Calculations on tetragonal P42/nmc HfO2 with Tb substituting 18.8% of the cation sites and charge-compensating vacancies on 4.69% of the O sites (zero pressure, one Hf26Tb6O61 SQS) with r2SCAN+rVV10 (remark: not checked against measurements; the tetragonal cell is distorted, and is tetragonal only on average; nearer to cubic than to tetragonal) yield a shortest axis of the pseudocubic unit cell of 5.127 Å, an intermediate axis length of the pseudocubic unit cell of 5.127 Å and a longest pseudocubic lattice constant of 5.130 Å.

With r2SCAN+rVV10, we obtain for tetragonal (P42/nmc) ZrO2 with Sc on 12.5% of the cation sites and W on 6.25% of the cation sites (stress-free, one quasi-random Zr26Sc4W2O64 cell) (remark: not checked against measurements) a shortest axis of the pseudocubic unit cell of 5.068 Å, an intermediate axis length of the pseudocubic unit cell of 5.088 Å and a longest pseudocubic lattice constant of 5.201 Å.

Calculations on HfO2 + 6.25 at.% La + 6.25 at.% Nb (cation basis), orthorhombic Pbca, antipolar (epitaxially strained to the (001) plane of the polar phase at -2% biaxial strain, in its own lowest-energy orientation, single Hf28La2Nb2O64 SQS) with DFT (LDA) (remark: not checked against measurements) yield a shortest axis of the pseudocubic unit cell of 4.917 Å, an intermediate axis length of the pseudocubic unit cell of 5.099 Å and a longest pseudocubic lattice constant of 5.202 Å.

Calculations on tetragonal P42/nmc ZrO2 with Al substituting 12.5% of the cation sites and charge-compensating vacancies on 3.12% of the O sites (epitaxially strained to the (111) plane of the polar phase at -2% biaxial strain, in its own lowest-energy orientation, single Zr28Al4O62 SQS) with DFT (r2SCAN) (remark: not checked against measurements; the tetragonal cell is distorted, and is tetragonal only on average) yield a shortest axis of the pseudocubic unit cell of 5.049 Å, an intermediate axis length of the pseudocubic unit cell of 5.085 Å and a longest pseudocubic lattice constant of 5.165 Å.

Calculations on Hf0.5Zr0.5O2 + 12.5 at.% Al + 6.25 at.% W (cation basis), orthorhombic Pbca, antipolar (zero pressure, one Hf13Zr13Al4W2O64 SQS) with DFT (r2SCAN) (remark: not checked against measurements) yield a shortest axis of the pseudocubic unit cell of 4.978 Å, an intermediate axis length of the pseudocubic unit cell of 5.037 Å and a longest pseudocubic lattice constant of 5.198 Å.

Calculations on barium-doped Hf0.5Zr0.5O2 in the polar Pca2_1 phase, Ba on 6.25% of cation sites with compensating V_O on 3.12% of O sites (epitaxially strained to the (111) plane of the polar phase at 0% biaxial strain, in its own lowest-energy orientation, single Hf15Zr15Ba2O62 SQS) with DFT (PBEsol) (remark: not checked against measurements) yield a shortest axis of the pseudocubic unit cell of 5.033 Å, an intermediate axis length of the pseudocubic unit cell of 5.113 Å and a longest pseudocubic lattice constant of 5.286 Å.

With DFT (r2SCAN), we obtain for antipolar orthorhombic (Pbca) ZrO2 with N on 3.12% of the anion sites and compensating vacancies on 1.56% of the O sites (clamped to the polar phase's (001) plane at +2% biaxial strain, in its own lowest orientation, Zr32O61N2 cell) (remark: not checked against measurements) a shortest axis of the pseudocubic unit cell of 4.979 Å, an intermediate axis length of the pseudocubic unit cell of 5.176 Å and a longest pseudocubic lattice constant of 5.387 Å.

Calculations on tetragonal (P42/nmc) Hf0.5Zr0.5O2 co-doped with 6.25 at.% Sc and 6.25 at.% P (cation basis) (zero pressure, one Hf14Zr14Sc2P2O64 SQS) with hybrid DFT (HSE06) (remark: not checked against measurements; the tetragonal cell is distorted, and is tetragonal only on average) yield a shortest axis of the pseudocubic unit cell of 5.074 Å, an intermediate axis length of the pseudocubic unit cell of 5.100 Å and a longest pseudocubic lattice constant of 5.184 Å.

Calculations on the orthorhombic antipolar polymorph of Hf0.5Zr0.5O2 with Pbca symmetry (epitaxially strained to the (011) plane of the polar phase at -2% biaxial strain, in its own lowest-energy orientation, single Hf16Zr16O64 SQS) with r2SCAN+rVV10 (remark: not checked against measurements) yield a shortest axis of the pseudocubic unit cell of 5.018 Å, an intermediate axis length of the pseudocubic unit cell of 5.056 Å and a longest pseudocubic lattice constant of 5.145 Å.

Calculations on the nonpolar orthorhombic Pbcn polymorph of HfO2 at an Sc cation fraction of 6.25% and a compensating O-vacancy site fraction of 1.56% (epitaxially strained to the (111) plane of the polar phase at +3% biaxial strain, in its own lowest-energy orientation, single Hf30Sc2O63 SQS) with DFT (PBEsol) (remark: not checked against measurements) yield a shortest axis of the pseudocubic unit cell of 5.010 Å, an intermediate axis length of the pseudocubic unit cell of 5.191 Å and a longest pseudocubic lattice constant of 5.525 Å.

Calculations on antipolar orthorhombic (Pbca) HfO2 doped with 6.25 cat.% Ca, charge-compensated by oxygen vacancies on 3.12% of the O sites (epitaxially strained to the (001) plane of the polar phase at 0% biaxial strain, in its own lowest-energy orientation, single Hf30Ca2O62 SQS) with r2SCAN+rVV10 (remark: not checked against measurements) yield a shortest axis of the pseudocubic unit cell of 5.023 Å, an intermediate axis length of the pseudocubic unit cell of 5.075 Å and a longest pseudocubic lattice constant of 5.241 Å.

Calculations on the orthorhombic antipolar polymorph of ZrO2 with Pbca symmetry (film constrained in plane to the (101) net of the polar phase, biaxially strained by -3%, in its own energetically favored orientation) with DFT (LDA) (remark: not checked against measurements) yield a shortest axis of the pseudocubic unit cell of 4.866 Å, an intermediate axis length of the pseudocubic unit cell of 5.011 Å and a longest pseudocubic lattice constant of 5.207 Å.

With DFT (LDA), we obtain for vacancy-compensated N-doped HfO2 in the antipolar Pbca phase (anion sites 3.12% N, O sites 1.56% vacant) (sharing the in-plane lattice of the polar phase's (111) film at +2% biaxial strain, in the orientation where its own energy is lowest, Hf32O61N2 computational cell) (remark: not checked against measurements) a shortest axis of the pseudocubic unit cell of 5.003 Å, an intermediate axis length of the pseudocubic unit cell of 5.064 Å and a longest pseudocubic lattice constant of 5.211 Å.

With DFT (PBEsol), we obtain for monoclinic (P21/c) Hf0.25Zr0.75O2 with Ti on 6.25% of the cation sites (stress-free, one quasi-random Zr23Hf7Ti2O64 cell) (remark: not checked against measurements) a shortest axis of the pseudocubic unit cell of 5.101 Å, an intermediate axis length of the pseudocubic unit cell of 5.184 Å and a longest pseudocubic lattice constant of 5.279 Å.

Calculations on monoclinic (P21/c) ZrO2 with Sc on 12.5% of the cation sites and compensating vacancies on 3.12% of the O sites (clamped to the polar phase's (111) plane at +2% biaxial strain, in its own lowest orientation, one quasi-random Zr28Sc4O62 cell) with DFT (PBEsol) (remark: not checked against measurements) yield a shortest axis of the pseudocubic unit cell of 4.975 Å, an intermediate axis length of the pseudocubic unit cell of 5.115 Å and a longest pseudocubic lattice constant of 5.324 Å.

Calculations on P21/c HfO2 with 6.25% of the cations replaced by Ba, charge-balanced by O vacancies at 3.12% site concentration (epitaxially strained to the (001) plane of the polar phase at -2% biaxial strain, in its own lowest-energy orientation, single Hf30Ba2O62 SQS) with DFT (r2SCAN) (remark: not checked against measurements; the monoclinic phase is strongly distorted) yield a shortest axis of the pseudocubic unit cell of 4.929 Å, an intermediate axis length of the pseudocubic unit cell of 5.189 Å and a longest pseudocubic lattice constant of 5.491 Å.

Calculations on t-phase ZrO2 (P42/nmc) doped with 6.25% Y (cation-site basis) and 3.12% Cl (anion-site basis) (zero pressure, one Zr30Y2O62Cl2 SQS) with DFT (PBEsol) (remark: not checked against measurements) yield a shortest axis of the pseudocubic unit cell of 5.123 Å, an intermediate axis length of the pseudocubic unit cell of 5.142 Å and a longest pseudocubic lattice constant of 5.250 Å.

Calculations on Hf0.5Zr0.5O2 + 9.38 at.% Y + 9.38 at.% V (cation basis), orthorhombic Pbca, antipolar (zero pressure, one Hf13Zr13Y3V3O64 SQS) with DFT (r2SCAN) (remark: not checked against measurements) yield a shortest axis of the pseudocubic unit cell of 5.019 Å, an intermediate axis length of the pseudocubic unit cell of 5.086 Å and a longest pseudocubic lattice constant of 5.244 Å.

With DFT (LDA), we obtain for La-doped t-Hf0.5Zr0.5O2 (P42/nmc) with 6.25% cation substitution, 1.56% charge-compensating and 1.56% uncompensated O vacancies per O site (zero pressure, one Hf15Zr15La2O62 SQS) (remark: not checked against measurements; the tetragonal cell is distorted, and is tetragonal only on average) a shortest axis of the pseudocubic unit cell of 5.056 Å.

With DFT (LDA), we obtain for tetragonal (P42/nmc) HfO2 co-doped with 6.25 at.% Ca and 12.5 at.% Ta (cation basis) (zero pressure, one Hf26Ta4Ca2O64 SQS) (remark: not checked against measurements; the tetragonal cell is distorted, and is tetragonal only on average) a shortest axis of the pseudocubic unit cell of 5.021 Å, an intermediate axis length of the pseudocubic unit cell of 5.022 Å and a longest pseudocubic lattice constant of 5.110 Å.

Calculations on Hf0.75Zr0.25O2 (Pbcn, SG 60) with titanium at 6.25% of cation sites (zero pressure, one Hf23Zr7Ti2O64 SQS) with r2SCAN+rVV10 (remark: not checked against measurements) yield a shortest axis of the pseudocubic unit cell of 4.902 Å, an intermediate axis length of the pseudocubic unit cell of 5.183 Å and a longest pseudocubic lattice constant of 5.688 Å.

Calculations on antipolar orthorhombic (Pbca) HfO2 with Se on 3.12% of the anion sites (σ = 0, Hf32O62Se2 supercell) with r2SCAN+rVV10 (remark: not checked against measurements) yield a shortest axis of the pseudocubic unit cell of 5.039 Å, an intermediate axis length of the pseudocubic unit cell of 5.077 Å and a longest pseudocubic lattice constant of 5.264 Å.

Calculations on monoclinic (P21/c) Hf0.5Zr0.5O2 with Y on 3.12% of the cation sites and F on 1.56% of the anion sites (stress-free, one quasi-random Zr16Hf15YO63F cell) with DFT (PBEsol) (remark: not checked against measurements) yield a shortest axis of the pseudocubic unit cell of 5.126 Å, an intermediate axis length of the pseudocubic unit cell of 5.199 Å and a longest pseudocubic lattice constant of 5.294 Å.

With DFT (LDA), we obtain for antipolar orthorhombic (Pbca) Hf0.5Zr0.5O2 with Mg on 6.25% of the cation sites and compensating vacancies on 3.12% of the O sites (clamped to the polar phase's (111) plane at +2% biaxial strain, in its own lowest orientation, one quasi-random Hf15Zr15Mg2O62 cell) (remark: not checked against measurements) a shortest axis of the pseudocubic unit cell of 5.007 Å, an intermediate axis length of the pseudocubic unit cell of 5.079 Å and a longest pseudocubic lattice constant of 5.202 Å.